DFT results

| formula | case | theory | remark | result |
|---|---|---|---|---|
| O interstitial in amorphous In-Ga-Zn-O (In:Ga:Zn = 3:1:1) | at a site where it rests at charge 0 as a peroxide ion, with O bonded to Zn at 1.97 Å, Ga at 2.04 Å, and O bonded to In at 2.09 Å, In at 2.19 Å, Fermi level at the conduction band minimum, against ½O2 | DD-PBE0 | a learned potential made the glass; not checked against measurements, and a related check on crystals missed; a single hole may be bound too weakly; one site in one model; includes a lasting rearrangement of the glass | defect formation energy E^f[X^q] for q = -1 0.56 eV |
| CH3CHCH3 adsorbed on Al/Cu-terminated θ-CuAl2(101) | - | r2SCAN+rVV10//rev-vdW-DF2 | the same calculation in rev-vdW-DF2 missed its lab check | energy of formation from CH4(g) and H2(g) 1.62 eV |